Al2O3 (R-3c), corundum-type structure, in shear on (01-12) along [0-111], other stresses relaxed
functional: PBEsol
remark: not checked against measurements
engineering shear strain γm corresponding to the stress maximum: 18.8 %

cubic aluminum (Fm-3m), sheared along [11-2] on (111), cell otherwise free to relax
functional: r2SCAN
remark: not checked against measurements; in r2SCAN an instability sets in before the peak
engineering shear strain γm corresponding to the stress maximum: 19 %

cubic niobium metal (Im-3m), sheared along [11-1] on (123), cell otherwise free to relax
functional: PBEsol
remark: not checked against measurements
engineering shear strain γm corresponding to the stress maximum: 26.2 %

cubic copper (Fm-3m), sheared along [110] on (001), cell otherwise free to relax
functional: PBEsol
remark: not checked against measurements; in r2SCAN an instability sets in before the peak
engineering shear strain γm corresponding to the stress maximum: 21 %

cubic magnesia (Fm-3m), sheared along [001] on (110), cell otherwise free to relax
functional: PBEsol
remark: not checked against measurements; in r2SCAN an instability sets in before the peak
engineering shear strain γm corresponding to the stress maximum: 33.5 %

cubic tantalum metal (Im-3m), sheared along [1-11] on (110), cell otherwise free to relax
functional: r2SCAN
remark: not checked against measurements; the structure may change to another form before the highest stress
engineering shear strain γm corresponding to the stress maximum: 21 %

cubic silicon carbide (F-43m), sheared along [11-2] on (111), cell otherwise free to relax
functional: PBEsol
remark: not checked against measurements; another distortion may set in much earlier
engineering shear strain γm corresponding to the stress maximum: 42 %

cubic ruthenium aluminide (Pm-3m), sheared along [-1-11] on (123), cell otherwise free to relax
functional: r2SCAN
remark: not checked against measurements; in r2SCAN an instability sets in before the peak
engineering shear strain γm corresponding to the stress maximum: 24.5 %

cubic platinum (Fm-3m), sheared along [100] on (001), cell otherwise free to relax
functional: RPBE
remark: not checked against measurements; sensitive to the electronic smearing
engineering shear strain γm corresponding to the stress maximum: 5.2 %

hexagonal ruthenium metal (P6_3/mmc), sheared along [1-100] on (0001), cell otherwise free to relax
functional: r2SCAN
remark: not checked against measurements
engineering shear strain γm corresponding to the stress maximum: 12.2 %

cubic tantalum mononitride (Fm-3m), sheared along [110] on (001), cell otherwise free to relax
functional: r2SCAN
remark: not checked against measurements; in r2SCAN the structure is unstable, or nearly so, even before it's strained; another distortion may set in much earlier; earlier instabilities weren't tested
engineering shear strain γm corresponding to the stress maximum: 42 %

WSi2 (I4/mmm), C11b structure, in shear on (013) along [100], other stresses relaxed
functional: PBEsol
remark: not checked against measurements
engineering shear strain γm corresponding to the stress maximum: 19.6 %

rhombohedral LN (R3c), LiNbO3 prototype, fully relaxed shear in the (01-12)[0-111] slip system
functional: PBEsol
remark: not checked against measurements
engineering shear strain γm corresponding to the stress maximum: 15.8 %

orthorhombic titanium disilicide (Fddd), C54 phase, b < a < c, (001)[010] shear, all other stress components relaxed
functional: RPBE
remark: not checked against measurements; in r2SCAN an instability sets in before the peak
engineering shear strain γm corresponding to the stress maximum: 24.5 %

cubic carbon (Fd-3m), sheared along [100] on (001), cell otherwise free to relax
functional: r2SCAN
remark: not checked against measurements; in r2SCAN an instability sets in before the peak
engineering shear strain γm corresponding to the stress maximum: 35 %

ZrN (Fm-3m), in shear on (001) along [110], other stresses relaxed
functional: RPBE
remark: not checked against measurements
engineering shear strain γm corresponding to the stress maximum: 28 %

cubic titanium mononitride (Fm-3m), sheared along [1-10] on (110), cell otherwise free to relax
functional: RPBE
remark: not checked against measurements; in r2SCAN an instability sets in before the peak
engineering shear strain γm corresponding to the stress maximum: 21 %

W (Im-3m), in shear on (112) along [11-1], other stresses relaxed
functional: RPBE
remark: not checked against measurements; in r2SCAN an instability sets in before the peak
engineering shear strain γm corresponding to the stress maximum: 35 %

Ir (Fm-3m), in shear on (110) along [001], other stresses relaxed
functional: r2SCAN
remark: not checked against measurements; in r2SCAN an instability sets in before the peak
engineering shear strain γm corresponding to the stress maximum: 24.5 %

cubic niobium mononitride (Fm-3m), sheared along [1-10] on (110), cell otherwise free to relax
functional: PBEsol
remark: not checked against measurements; in r2SCAN the structure is unstable, or nearly so, even before it's strained; earlier instabilities weren't tested
engineering shear strain γm corresponding to the stress maximum: 17.5 %

hexagonal aluminum nitride (P6_3mc), WZ, (10-10)[0001] shear loading, other σij = 0
functional: r2SCAN
remark: not checked against measurements; in r2SCAN an instability sets in before the peak
engineering shear strain γm corresponding to the stress maximum: 31.5 %

cubic gallium(III) arsenide (F-43m), sheared along [110] on (001), cell otherwise free to relax
functional: PBEsol
remark: not checked against measurements
engineering shear strain γm corresponding to the stress maximum: 28 %

hexagonal zinc(II) oxide (P6_3mc), WZ, (0001)[2-1-10] shear loading, other σij = 0
functional: RPBE
remark: not checked against measurements
engineering shear strain γm corresponding to the stress maximum: 28 %

Mo (Im-3m), in shear on (123) along [-1-11], other stresses relaxed
functional: PBEsol
remark: not checked against measurements
engineering shear strain γm corresponding to the stress maximum: 17.5 %